According to r2SCAN+rVV10, KGaTe3 [P1, triclinic] has a potassium 3p occupation number per atom of 6.0, a centroid of the occupied K 3p PDOS (E_VBM = 0) of -14.16 eV, a gallium 4s occupation number per atom of 1.1, a centroid of the occupied Ga 4s PDOS (E_VBM = 0) of -6.72 eV, a gallium 4p occupation number per atom of 1.9 and a tellurium 5s occupation number per atom of 1.8.
At the r2SCAN+U level, CrRhO4 [I4_1md, tetragonal] shows a chromium 3d occupation number per atom of 4.0, a centre of gravity of the occupied Cr 3d states with respect to the Fermi energy of -3.26 eV, a rhodium 4d occupation number per atom of 6.9, a centre of gravity of the occupied Rh 4d states with respect to the Fermi energy of -3.45 eV, an oxygen 2p occupation number per atom of 4.8 and a centre of gravity of the occupied O 2p states with respect to the Fermi energy of -4.03 eV.
At the r2SCAN+rVV10 level, Rb3Ce2YSe6 [C2/m] shows a selenium 4p occupation number per atom of 4.9 and a centroid of the occupied Se 4p PDOS (E_VBM = 0) of -2.67 eV.
According to DFT (r2SCAN), Sc2Pd [P-62m, hexagonal] has a scandium 3d occupation number per atom of 1.8, a centre of gravity of the occupied Sc 3d states with respect to the Fermi energy of -1.51 eV, a palladium 4d occupation number per atom of 9.2 and a centre of gravity of the occupied Pd 4d states with respect to the Fermi energy of -3.69 eV.
At the r2SCAN+U level, Cs2CrF6 [Fm-3m] shows a cesium 5p occupation number per atom of 6.0, a centroid of the occupied Cs 5p PDOS (E_VBM = 0) of -5.50 eV, a chromium 3d occupation number per atom of 3.7, a centroid of the occupied Cr 3d PDOS (E_VBM = 0) of -3.20 eV, a fluorine 2p occupation number per atom of 5.6 and a centroid of the occupied F 2p PDOS (E_VBM = 0) of -2.85 eV.
At the r2SCAN+rVV10 level, SnGeSe3 [P-31m, trigonal] shows a tin 5s occupation number per atom of 1.7, a centre of gravity of the occupied Sn 5s states with respect to the Fermi energy of -6.43 eV, a tin 5p occupation number per atom of 1.9, a germanium 4s occupation number per atom of 1.3, a centre of gravity of the occupied Ge 4s states with respect to the Fermi energy of -10.14 eV and a germanium 4p occupation number per atom of 2.4.
At the r2SCAN+rVV10 level, C2H7N [P21/c] shows a carbon 2p occupation number per atom of 3.1, a centroid of the occupied C 2p PDOS (E_VBM = 0) of -4.59 eV, a hydrogen 1s occupation number per atom of 0.6, a centroid of the occupied H 1s PDOS (E_VBM = 0) of -4.99 eV, a nitrogen 2p occupation number per atom of 4.1 and a centroid of the occupied N 2p PDOS (E_VBM = 0) of -3.80 eV.
According to DFT (r2SCAN), rammelsbergite (NiAs2) [Pnnm] has a nickel 3d occupation number per atom of 8.7, a centre of gravity of the occupied Ni 3d states with respect to the Fermi energy of -2.90 eV, an arsenic 4s occupation number per atom of 1.7, a centre of gravity of the occupied As 4s states with respect to the Fermi energy of -11.27 eV, an arsenic 4p occupation number per atom of 3.4 and a centre of gravity of the occupied As 4p states with respect to the Fermi energy of -3.81 eV.